DFT results

According to PBEsol on rescaled r²SCAN geometries (VASP), Ge substituting for C at the (0001) triple Shockley-type stacking fault, (5,3) in Zhdanov notation, in CSi (P6_3mc) (polytype: 4H, Zhdanov order: towards the Si face, charge: 0, reference: same defect at the cubic site in bulk) (remark: not checked against measurements) has a segregation energy in a cubic-stacked layer 0.9 Å from the fault centre towards the cation face of 0.007 eV, a segregation energy E_seg (negative if favorable) in locally cubic stacking, 1.6 Å from the fault center on the anion-face side of 0.034 eV and an E_site at d = 3.5 Å from the fault center (cation-face side, hexagonal layer) of -0.002 eV.